Calculated properties

| Compound | Space group | System | Theory | Calculated band-gap energy [eV] |
|---|---|---|---|---|
| tetragonal AlB2N3 | I-4m2, no. 119 | pressurized to 6 GPa | GW (G0W0@HSE06) | 5.08 |